Simulation summary

| crystal | space group | functional | remark | enthalpy of mixing ΔH_mix from the P1 end members SiO2 and CO2 [meV/atom] |
|---|---|---|---|---|
| SiCO4 | P1 | N12 | doubtful: it includes the strain energy of another functional's geometry | 32.98 |